compound; symmetry; case; theory; remark; result
ZB InP; -; S_P-V_In complex, charge 0, spin 1, about Cs symmetry, nucleus: P with 4 In at 2.56 to 2.57 Å, 4.07 Å from the atom with the most spin, mean of 2 alike; PBEsol on HSE06 geometries; the ground state is unsure; site spin magnetisation (Voronoi-cell integration) 0.047 electrons
4H-SiC; P63mc; Sc on Si's site next to Sc on Si's site, 4H polytype, charge -1, spin 1/2, on the quasi-cubic site of Si and the quasi-cubic site of Si, about C1 symmetry, nucleus: C with 4 Si at 1.87 to 1.90 Å, 2.85 Å from the atom with the most spin; r²SCAN on HSE06 geometries; -; site spin magnetisation (Voronoi-cell integration) 0.064 electrons
diamond cubic Si; Fd-3m, cubic; Sn_Si-Ni_i complex, charge +1, spin 1/2, about Cs symmetry, nucleus: Si with 3 Si at 2.34 to 2.36 Å, 1 Ni at 2.38 Å and 1 Sn at 2.66 Å, 2.38 Å from the atom with the most spin, mean of 2 alike; HSE06; sensitive to the k-mesh; "site spin magnetisation (Voronoi-cell integration) 0.029 electrons; site-projected net spin of s character (PAW sphere) -0.001 electrons; spin-up minus spin-down p occupation in the atom's PAW sphere 0.008 electrons; N_d↑ − N_d↓ in the atom's PAW sphere 0.002 electrons"
rutile (TiO2); -; W_Ti defect, charge 0, spin 1, about Cs symmetry, nucleus: Ti with 6 O at 1.88 to 2.01 Å, 2.89 Å from the atom with the most spin; PBEsol on HSE06 geometries; -; site spin magnetisation (Voronoi-cell integration) 0.108 electrons
α-quartz GeO2; P3121, trigonal; Hf_Ge-P_Ge complex, charge 0, spin 1/2, about C1 symmetry, nucleus: P with 4 O at 1.53 to 1.56 Å, part of the defect, 3.55 Å from the atom with the most spin; r²SCAN on HSE06 geometries; this charge is never the stable one; site spin magnetisation (Voronoi-cell integration) 0.002 electrons
α-Ge; -; B_Ge-S_Ge complex, at the measured lattice, charge 0, spin 1/2, about Cs symmetry, nucleus: Ge with 4 Ge at 2.44 to 2.45 Å, 3.95 Å from the atom with the most spin; PBEsol on HSE06 geometries; -; site spin magnetisation (Voronoi-cell integration) 0.028 electrons
ferroelectric orthorhombic HfO2; -; La_Hf-Y_Hf complex, charge -1, spin 1/2, about C1 symmetry, nucleus: Hf with 7 O at 2.04 to 2.25 Å, 4.07 Å from the atom with the most spin; r²SCAN on HSE06 geometries; "this charge is never the stable one; the electron may be partly the host's own"; site spin magnetisation (Voronoi-cell integration) 0.007 electrons
θ-Al2O3; C2/m; Hf on Al's site next to Mg on Al's site, charge +1, spin 1/2, on the Al site with 6 O at a mean 1.93 Å and the Al site with 6 O at a mean 1.93 Å, about C1 symmetry, nucleus: Hf with 6 O at 1.96 to 2.16 Å, part of the defect, 4.69 Å from the atom with the most spin; PBEsol on HSE06 geometries; HSE06, which gave the structure, may spread the hole too far; site spin magnetisation (Voronoi-cell integration) 0.000 electrons
wurtzite AlN; P63mc, hexagonal; Mg_Al-V_N complex, charge -1, spin 1/2, about Cs symmetry, nucleus: Al with 3 N at 1.90 Å, with the most spin; HSE06; -; "site spin magnetisation (Voronoi-cell integration) 0.276 electrons; site-projected net spin of s character (PAW sphere) 0.045 electrons; spin-up minus spin-down p occupation in the atom's PAW sphere 0.066 electrons; N_d↑ − N_d↓ in the atom's PAW sphere 0.005 electrons"
zinc-blende SiGe; -; Hg_Si defect, an ordered alloy, charge +1, spin 3/2, about Td symmetry, nucleus: Si with 4 Ge at 2.40 Å, 6.8 Å from the atom with the most spin, mean of 12 alike, the lower in isotropic coupling's size of 2 such; DD-PBE0 on HSE06 geometries; "the ground state is unsure; probably depends on the cell's size; sensitive to the k-mesh"; site spin magnetisation (Voronoi-cell integration) 0.004 electrons
hafnon (HfSiO4); -; Al_Si-P_Si complex, charge -1, spin 1/2, about C1 symmetry, nucleus: Hf with 8 O at 2.10 to 2.27 Å, 3.49 Å from the atom with the most spin; DD-PBE0 on HSE06 geometries; this charge is never the stable one; site spin magnetisation (Voronoi-cell integration) 0.007 electrons
rutile SnO2; P42/mnm, tetragonal; Ru_Sn defect, charge 0, spin 1, about D2h symmetry, nucleus: Sn with 6 O at 2.06 to 2.07 Å, 3.7 Å from the atom with the most spin, mean of 4 alike; DD-PBE0 on HSE06 geometries; -; site spin magnetisation (Voronoi-cell integration) 0.000 electrons